Simulation summary

[BEEF-vdW] Au6ZnGa in Cmmm, +1.5% shear strain between [010] and [100]: electronic DOS in a window of about ±0.2 eV centered on the Fermi energy = 0.309 states/eV per atom, energy relative to the unstrained structure = 0.390 meV atom⁻¹, τ = 0.431 GPa
[r2SCAN] Hf4GaGeSi2 in P-6m2: electronic DOS in a window of about ±0.2 eV centered on the Fermi energy = 0.423 states/eV per atom, Hill-averaged shear modulus GH = 40.54 GPa, polycrystalline Young's modulus (Hill) = 108.6 GPa, elastic modulus C11 = 127.1 GPa, elastic modulus C12 = 91.04 GPa, elastic modulus C13 = 105.7 GPa
[PBEsol] Sr4AuCu3 in Pmm2: electronic DOS in a window of about ±0.2 eV centered on the Fermi energy = 0.539 states/eV per atom
[HSE06] SnSi8C in R3m, No. 160, -0.8% uniaxial strain along [11-20]: electronic DOS in a window of about ±0.2 eV centered on the Fermi energy = 0.092 states/eV per atom, energy relative to the unstrained structure = 0.346 meV atom⁻¹, uniaxial stress σ (positive in tension) = -0.829 GPa
[r2SCAN] Au2Pb3 in P6_3/mmc, No. 194, +1% biaxial strain in the (0001) plane, other dimensions held: electronic DOS in a window of about ±0.2 eV centered on the Fermi energy = 0.487 states/eV per atom, energy relative to the unstrained structure = 2.241 meV atom⁻¹, average in-plane stress (tensile positive) = 1.269 GPa
[r2SCAN] Sc4RuCo in P4/mmm, No. 123, +0.5% biaxial strain in the (001) plane: electronic DOS in a window of about ±0.2 eV centered on the Fermi energy = 0.388 states/eV per atom, spin polarisation in the vicinity of the Fermi level = 56.48 %, largest on-site spin moment = 1.326 Bohr magnetons
[PBEsol] Mo2As3 in C2/m, No. 12, +1.6% biaxial strain in the (001) plane: electronic DOS in a window of about ±0.2 eV centered on the Fermi energy = 0.407 states/eV per atom, energy relative to the unstrained structure = 7.056 meV atom⁻¹, average in-plane stress (tensile positive) = 3.985 GPa
[MS-PBEl] HfAl3C2N2 in C2/m, on the lattice of HfMo3C2N2: electronic DOS in a window of about ±0.2 eV centered on the Fermi energy = 0.216 states/eV per atom
[r2SCAN] LuIrFeB2 in I-4m2, No. 119: electronic DOS in a window of about ±0.2 eV centered on the Fermi energy = 0.438 states/eV per atom
[r2SCAN] Ti5VC2 in Pm, No. 6: electronic DOS in a window of about ±0.2 eV centered on the Fermi energy = 0.722 states/eV per atom
[r2SCAN] NaHg2LaP2 in P-3m1, No. 164: electronic DOS in a window of about ±0.2 eV centered on the Fermi energy = 0.295 states/eV per atom
[rSCAN] FeHf2Ga2 in P4/mbm, No. 127: electronic DOS in a window of about ±0.2 eV centered on the Fermi energy = 0.576 states/eV per atom, spin polarisation in the vicinity of the Fermi level = -23.14 %, largest on-site spin moment = 2.539 Bohr magnetons
[LDA (VWN)] CrIr2 in Cmcm, No. 63: electronic DOS in a window of about ±0.2 eV centered on the Fermi energy = 0.715 states/eV per atom
[r2SCAN] PtAuSb2 in P-3m1, No. 164, on the lattice of PtAuBi2: electronic DOS in a window of about ±0.2 eV centered on the Fermi energy = 0.451 states/eV per atom, mean carrier speed at the Fermi energy = 6.285 10⁵ m/s
[BEEF-vdW] MoAgPt in Cmmm, No. 65: electronic DOS in a window of about ±0.2 eV centered on the Fermi energy = 0.818 states/eV per atom
[PBEsol] Mn5AlSi4 in P4/mmm, No. 123 (remark: doubtful: it relaxed to a cell whose proportions differ from the given one's by over 8%): electronic DOS in a window of about ±0.2 eV centered on the Fermi energy = 0.962 states/eV per atom, spin polarisation in the vicinity of the Fermi level = -32.14 %, largest on-site spin moment = 1.424 Bohr magnetons
[vdW-DF2] Ni3Pd3InSn in Pm, No. 6, -1% biaxial strain in the (010) plane: electronic DOS in a window of about ±0.2 eV centered on the Fermi energy = 0.750 states/eV per atom
[PBEsol] MnCo2Sn in Fm-3m, No. 225: electronic DOS in a window of about ±0.2 eV centered on the Fermi energy = 0.327 states/eV per atom, mean carrier speed at the Fermi energy = 5.355 10⁵ m/s, spin polarisation in the vicinity of the Fermi level = 81.66 %, largest on-site spin moment = 3.130 Bohr magnetons, magneto-crystalline anisotropy energy per atom (positive values indicate an easy axis) = 0.000 meV atom⁻¹, MAE per unit volume (positive for easy-axis anisotropy) = 0.000 MJ/m³ [experimental value: ordered moment 3.6 μB (L2_1, for Mn)]
[LDA] PtNi4Al5 in P4/m, No. 83: electronic DOS in a window of about ±0.2 eV centered on the Fermi energy = 0.382 states/eV per atom
[SCAN] ordered SrIn0.75Al0.25 in Pmm2, No. 25, +1.2% shear strain between [100] and [001]: electronic DOS in a window of about ±0.2 eV centered on the Fermi energy = 0.550 states/eV per atom
[HSE06] Ta3Ir3Ge2Si in P-62m, No. 189 (remark: doubtful: the average over energy may be far from the value at the Fermi level itself, and can even change the other way): electronic DOS in a window of about ±0.2 eV centered on the Fermi energy = 0.478 states/eV per atom
[r2SCAN] Co2NiAl5 in R-3m, No. 166: electronic DOS in a window of about ±0.2 eV centered on the Fermi energy = 0.676 states/eV per atom, spin polarisation in the vicinity of the Fermi level = -56.35 %, largest on-site spin moment = 1.640 Bohr magnetons
[SCAN] β1-Ni3Si: electronic DOS in a window of about ±0.2 eV centered on the Fermi energy = 0.532 states/eV per atom, mean carrier speed at the Fermi energy = 1.584 10⁵ m/s
[r2SCAN+rVV10] Ta2MoS4Se2 in P-6m2, No. 187, -3% biaxial strain in the (0001) plane: electronic DOS in a window of about ±0.2 eV centered on the Fermi energy = 0.527 states/eV per atom, energy relative to the unstrained structure = 31.03 meV atom⁻¹, average in-plane stress (tensile positive) = -8.358 GPa